Computed values

Formula  System  Theory  Remark  Effective coordination number (ECoN) of Zn  Maximum displacement of zinc atoms from their ideal sites [Å]  Maximum displacement of oxygen atoms from their ideal sites [Å]
(110)-stacked superlattice of MgO and ZnO, both in the sodium chloride structure  periodic 1/1 stack of cation planes, vanishing stress tensor, sp. gr. P4/mmm  r²SCAN+rVV10  not checked against measurements  6  0.00  0.00